LAK ΔSCF on r²SCAN geometries predicts that an In atom (with a share of the trapped electrons; neighbours O at 2.02, 2.21 and 2.32 Å; nearest metal Zn at 2.43 Å; 2.98 Å from the defect) at an O vacancy holding one H (charge -1; as H on metal; the missing O was bonded to 3 In and 1 Ga; nearest metals Ga at 1.9 Å, In at 2.6 Å, In at 2.7 Å, In at 3.1 Å and Ga at 3.2 Å) in underdense amorphous InGaZnO4 of density 5.53 g/cm³ (remark: not checked against measurements; a learned potential made the glass; metals trap two of the electrons, and in HSE06 such forms are almost never as stable as charge +1; includes a lasting rearrangement of the glass; without the cell's charged background, about 0.2 eV higher per unit of positive charge) has an In 3d core-level binding energy shift relative to the In average in the defect-free film of -0.32 eV.